Computed values

Formula, Symmetry, Functional, Remark, Energy relative to the P4/nmm order [meV/atom]
GePtSi, "I-4, #82", LAK, doubtful: it includes the strain energy of another functional's geometry, 20.10